r2SCAN + spin-orbit coupling run on K2GeOS2 [C2/m, No. 12] finished: valence-band spin splitting = 0.00 meV, valence-band spin-splitting coefficient α = 0.00 eV Å, spin-orbit-induced spin splitting in the conduction band = 0.00 meV, conduction-band spin-splitting coefficient α = 0.00 eV Å
r2SCAN + spin-orbit coupling run on Rb2TaSeCl5 [I4mm] finished: valence-band spin splitting = 0.00 meV, spin-orbit-induced spin splitting in the conduction band = 0.00 meV
r2SCAN + spin-orbit coupling run on zinc tetraborate [Cmcm, No. 63] finished: valence-band spin splitting = 0.00 meV, valence-band spin-splitting coefficient α = 0.00 eV Å, spin-orbit-induced spin splitting in the conduction band = 0.00 meV, conduction-band spin-splitting coefficient α = 0.00 eV Å
r2SCAN + spin-orbit coupling run on NH4CdCl3-type rubidium lead triiodide finished: valence-band spin splitting = 0.00 meV, valence-band spin-splitting coefficient α = 0.00 eV Å, spin-orbit-induced spin splitting in the conduction band = 0.00 meV, conduction-band spin-splitting coefficient α = 0.00 eV Å
r2SCAN + spin-orbit coupling run on C21H15NS [P-1] finished: valence-band spin splitting = 0.00 meV, valence-band spin-splitting coefficient α = 0.00 eV Å, spin-orbit-induced spin splitting in the conduction band = 0.00 meV, conduction-band spin-splitting coefficient α = 0.00 eV Å
r2SCAN + spin-orbit coupling run on tetragonal perovskite TiSnO3 finished: valence-band spin splitting = 0.00 meV, valence-band spin-splitting coefficient α = 0.15 eV Å, spin-orbit-induced spin splitting in the conduction band = 0.00 meV
r2SCAN + spin-orbit coupling run on CsRbAs2S4 [C2, No. 5] finished: valence-band spin splitting = 5 meV, spin-orbit-induced spin splitting in the conduction band = 5 meV
r2SCAN + spin-orbit coupling run on NaYZn(SO4)3 [R3c] finished: valence-band spin splitting = 0.00 meV, spin-orbit-induced spin splitting in the conduction band = 0.00 meV